formula, space group, system, functional, remark, result
ZrNb, Fd-3m, -, AM05, -, computed electronic band gap 0.00 eV
Ni2CuAl, Pmmm, -, DFT (PBEsol), -, DOS near E_F (about ±0.2 eV) 0.349 states/eV per atom; mean carrier speed at the Fermi energy 5.417 10⁵ m/s; shear modulus (VRH average) 71.92 GPa; Young's modulus E in the Hill approximation 190.9 GPa; Poisson's ratio ν_H in the Hill approximation 0.327; longitudinal acoustic velocity (polycrystalline average) 6.037 km/s
CsK3Zn2Se4, Cm, -, EV93, -, computed minimum vertical band gap 2.832 eV
GeSi5, P3m1, "-2.25% biaxial strain in the (0001) plane, other dimensions held", DFT (PBEsol), -, strain energy 15.53 meV/atom; avg. in-plane stress (+ = tension) -5.670 GPa
AlInSb2, P-4m2, -, LAK, -, volume 33.9 Å3/atom
Ga2AlBN4, P-42m, "+1.5% biaxial strain in the (001) plane, other dimensions held", PBEsol+D3, -, computed minimum vertical band gap 2.594 eV
Ga3AlN3Sb, Cm, "(001)-plane biaxial strain: +2.4%, cell clamped out of plane", PET-OMat-S (machine-learned potential), -, strain energy 13.60 meV/atom; avg. in-plane stress (+ = tension) 5.721 GPa
NaBaLaCl6, P3, lattice parameters set to NaBaLaBr6 values, DFT (r2SCAN), without LO-TO splitting, maximum zone-center phonon frequency (no LO-TO splitting) 195 cm^-1